Simulation summary

* AgLa$_{4}$Ni$_{3}$ (Pmm2): r2SCAN ε$_{1}$ at 633 nm -0.87, Im(ε) at 633 nm 20
* CCoNiY$_{2}$ (P4/mmm): r2SCAN ε$_{1}$ at 633 nm 0.01, Im(ε) at 633 nm 15
* ScAl (Pbam): r2SCAN ε$_{1}$ at 633 nm -0.16, Im(ε) at 633 nm 23
* CP$_{2}$Sc$_{6}$Se$_{3}$ (C2/m): r2SCAN ε$_{1}$ at 633 nm 10, Im(ε) at 633 nm 4.4
* CaPtSi$_{3}$ (I4mm): r2SCAN ε$_{1}$ at 633 nm -2.6, Im(ε) at 633 nm 14
* AuMg$_{2}$Sn (P4/mmm): r2SCAN ε$_{1}$ at 633 nm -20, Im(ε) at 633 nm 9.2
* CoNi (R$\bar{3}$m): r2SCAN ε$_{1}$ at 633 nm -12, Im(ε) at 633 nm 21
* CaIn$_{5}$Ni (P4/mmm): r2SCAN ε$_{1}$ at 633 nm -14, Im(ε) at 633 nm 27